Q: What does HSE06 hybrid DFT give for Zr2AlC (#166) (at the lattice parameters of Zr2GaC)?
A: The theoretical energy gap is 0.00 eV.

Q: What does DD-r2SCANH+SOC give for Cd4HgS4Te (Imm2)?
A: The theoretical energy gap is 1.21 eV.

Q: What does PBE0 give for TlTeO3F (#11)?
A: The theoretical energy gap is 3.33 eV.

Q: What does evGW0@r2SCAN give for Al3NAs2 (#119)?
A: The theoretical energy gap is 1.23 eV.

Q: What does DFT-LDA give for Hg2Zn4S3Se3 (P3m1) (-1% uniaxial strain along [0001])?
A: The theoretical energy gap is 0.52 eV.

Q: What does HSE06 hybrid DFT give for ZnCd3Te4 (#215)?
A: The theoretical energy gap is 1.66 eV.

Q: What does HSE06 hybrid DFT give for Ag2SiS3 (Cmc21)?
A: The theoretical energy gap is 2.36 eV.

When InF3 (R-3c) is measured, the band gap is 8.2 eV.
Q: What does DFT (PBEsol) give for InF3 (#167)?
A: The theoretical energy gap is 4.21 eV.